First-principles data

Within r2SCAN, an O atom (bonded to 1 In and 2 Ga; 2.93 Å from the defect) at an O vacancy holding two H (charge +2; as one H on metal and a hydroxyl; the missing O was bonded to 1 In, 1 Ga and 1 Zn; nearest metals Ga at 2.0 Å, In at 2.2 Å, Zn at 2.2 Å, Ga at 3.2 Å and Ga at 3.8 Å) in amorphous In-Ga-Zn-O (In:Ga:Zn = 1:4:1) (remark: such values missed their lab check; a learned potential made the glass) is found to have a C_Q(¹⁷O) of 5.85 MHz and a quadrupolar asymmetry parameter η<sub>Q</sub> of 0.09.
the reaction Si2Cl6* → 2 SiCl3* on Co/Si-terminated CoSi(100) precovered with 2.6 acac per nm² (1.56 nm² cell, acac: acetylacetonate) was studied in rev-vdW-DF2 (remark: this method missed its lab check on clean surfaces' barriers; a lower path, on which other bonds change too, may exist; it binds differently on the clean surface; the clean surface's cell may differ in width), where its coverage-induced shift of the transition-state energy from its clean-surface value, both relative to the gas phase equals 3.21 eV.
Within r2SCAN+rVV10 on rev-vdW-DF2 geometries, an ordered monolayer of the alcohol C8H18O (R-OH → RO* + H*, R = octyl, H* on a surface anion) on pristine (10-10) surface of wurtzite ZnO (4.47 molecules per square nanometre, with 3 in the computational cell) (remark: not checked against measurements; protons moved, so the layer isn't quite the equation's product) is found to have a SAM formation energy per molecule vs the unfunctionalized surface and gas-phase precursor (negative if exothermic) of -2.07 eV.
Within G0W0@ωB97X-D3(BJ)//ωB97X-D3(BJ), gaseous IrO2(OH) (name: hydroxodioxoiridium) (remark: not checked against measurements) is found to have an IE of occupied level 1, numbered from the top with degenerate levels merged of 10.6 eV, an IE of occupied level 2, numbered from the top with degenerate levels merged of 11.1 eV, an IE of occupied level 3, numbered from the top with degenerate levels merged of 12.6 eV, an IE of occupied level 4, numbered from the top with degenerate levels merged of 13.1 eV, an IE of occupied level 5, numbered from the top with degenerate levels merged of 13.8 eV and an IE of occupied level 6, numbered from the top with degenerate levels merged of 15.0 eV.
An isolated 3.02 nm thick (0001) slab of molybdenum monophosphide (P-6m2, no. 187) (ordered array of 5.5 fluorine adatoms per nm² on the upper face of 19 atomic layers ending in molybdenum on both sides) was studied in RPBE on rescaled r2SCAN geometries (remark: not checked against measurements), where its energy of adsorption per fluorine atom from 1/2 F<sub>2</sub>, negative when bound, neglecting zero-point vibrations equals -3.75 eV.
Within PBE0-D3(BJ)/SMD//B3LYP-D4, HF/H<sub>3</sub>O⁺-mediated cleavage of the Zr–N bond in aqueous solution (oxidised zirconium nitride surface modelled as a ZrF<sub>3</sub>-NH<sub>2</sub> cluster) (via initial addition of the incoming ligand to the metal, 1 M etchant as a preformed complex, 3 added explicit waters) (remark: this method missed its lab check; includes the metal's uptake of water; the metal may hold too few waters) is found to have a free energy of the pre-reaction complex with respect to the isolated reactants at 25 °C of -137.0 kJ/mol, a G(TS1) − G(separated reactants) for Zr–F bond formation with H transfer at 25 °C of -115.0 kJ/mol, an intermediate free energy referenced to the free reactants (bond not yet broken, entering group other than water bonded to the metal, 25 °C) of -158.7 kJ/mol, a Gibbs free energy of TS2 (Zr–N bond cleavage with H transfer) relative to the separated reactants at 25 °C of -101.2 kJ/mol and a ΔG(separated reactants → product complex) at 25 °C of -204.6 kJ/mol.
A Si atom (bonded to 2 H and 2 N) of intact adsorbed SiH2(NHtBu)2 on Ru(0001) (clean surface) (areal coverage of 0.63 per square nanometer) was studied in r2SCAN on r2SCAN+rVV10 geometries (remark: at best metastable, as a reacted form is lower), where its Bader atomic charge q(Si) in the electronic ground state equals 2.87 e, its atoms-in-molecules (AIM) charge on Si with the core vacancy present and its charge counted equals 2.44 e and its adsorbate Bader electron gain in the core-hole state (overstates charge transfer) equals 0.33.
Within optB88-vdW on rev-vdW-DF2 geometries, an ordered monolayer of the phosphonic acid C10H6F17O3P (R-PO(OH)2 → RPO3H* + H*, R = 1H,1H,2H,2H-perfluorodecyl, H* on a surface anion) on bare tetragonal SrTiO3(001), SrO-ended (remark: not checked against measurements; a small difference, which magnifies errors; at one density or more, protons moved, so the layer isn't quite the equation's product; at one density or more, includes a rearrangement of the surface) is found to have a ΔE<sub>rxn</sub> per additional molecule for a coverage change from 1.65 to 2.20 nm⁻² (exothermic if negative) of -4.5 eV and a ΔE<sub>rxn</sub> per additional molecule for a coverage change from 2.20 to 3.30 nm⁻² (exothermic if negative) of -3.7 eV.